First-principles data

alpha-Mo2HfO8, niobium replacing hafnium (Nb_{Hf}), 4f (1/3, 2/3, z) with z = 0.03 by r2SCAN+rVV10 with HSE06 band edges → emission FWHM at room temperature for hole capture in charge state 0 0.50 eV
akimotoite (MgSiO3), silicon-on-magnesium antisite defect (Si_{Mg}) by r2SCAN with HSE06 band edges → emission FWHM at room temperature for hole capture in charge state +1 1.02 eV
AgRbSe4 [#19], arsenic replacing selenium (As_{Se}), 4a site at (0.14, 0.36, 0.82) by r2SCAN+rVV10 with HSE06 band edges → emission FWHM at room temperature for hole capture in charge state -1 0.27 eV
FeSi2 [#64], gallium replacing silicon (Ga_{Si}), Wyckoff position 16g (0.13, 0.23, 0.45) by r2SCAN with HSE06 band edges → 300 K emission peak width (FWHM) for capture of a CBM electron by the 0 charge state 0.28 eV
VBiCa2O6 [#36], tin replacing bismuth (Sn_{Bi}) by r2SCAN with HSE06 band edges → emission FWHM at room temperature for hole capture in charge state -1 0.60 eV
Ho2Si4CN6 [#14], phosphorus replacing carbon (P_{C}) by r2SCAN with HSE06 band edges (remark: further charges may be stable) → emission FWHM at room temperature for hole capture in charge state 0 0.52 eV
Cs2Ni3S4 [P63/mmc], N on S's site, site 4e at 0 0 0.15 by r2SCAN+rVV10 with HSE06 band edges → emission FWHM at room temperature for hole capture in charge state -1 0.28 eV
YB3O6 [Ibam], Zr on Y's site by r2SCAN with HSE06 band edges → emission FWHM at room temperature for hole capture in charge state 0 0.73 eV